Within DD-PBE0 on r²SCAN geometries, an In atom inserted into amorphous Zn2SiO4 (mean over cells' lowest sites) (remark: not checked against measurements; a learned potential made the glass; a charge between them is left out, as it didn't stay on the guest) is found to have a (+3/+1) defect level above the top of the valence band of 3.61 eV. Within r²SCAN+rVV10, Pt_3/β-Si3N4(10-10), NH2 density 4.5 nm⁻², NH density 4.5 nm⁻² (lowest flat-lying form) (remark: may include a change of the surface itself) is found to have a shortest Pt-Pt distance in the cluster of 2.46 Å, a closest contact with a surface N atom of 2.10 Å, a net Bader charge of the cluster of -0.56 e, a net Hirshfeld spin moment of the cluster of 0.0 Bohr magnetons and an E_adh, frozen free-cluster reference (positive = bound) of 4.52 eV.